Compound & Case & Method & Remark & Result \\
\hline
bare W(110) & C atom (in C2H6Ga; bonded to 3 H and Ga, and to W of the surface) of the adsorbed product of the step GaMe3 → GaMe2* + Me*, coverage 0.88 per nm² & r2SCAN ΔSCF on r2SCAN+rVV10 geometries & not checked against measurements; the product may have lower forms & work-function-corrected C 1s BE shift (adsorbate-free surface Φ added) relative to C coordinated to 3 H and one Ga in trimethylgallium (TMG) vapor -1.28 eV; initial-state part of the C 1s shift (relative to C bonded to 3 H and Ga in gaseous GaMe3, after adding the adsorbate-free surface's work function) 1.58 eV; final-state (screening) part of the C 1s shift (relative to C bonded to 3 H and Ga in gaseous GaMe3, after adding the adsorbate-free surface's work function) -2.86 eV \\
α-cristobalite SiO2(101) with 4.9 single silanols per nm² & C atom (in a molecule with no bond to the surface; bonded to 3 H and N; one of 2 alike) of intact adsorbed Me2NNH2, coverage 0.61 per nm² & PBEsol ΔSCF on r2SCAN+rVV10 geometries & not checked against measurements & core-level C 1s binding-energy shift (relative to C bonded to 3 H and N in gaseous Me2NNH2, a mean over 2 such atoms) 0.52 eV \\